First-principles data

1. Nb: TM electronic density of states near the Fermi level (within about 0.2 eV) 1.528 states/eV per atom, average electron speed at the Fermi level 5.560 10⁵ m/s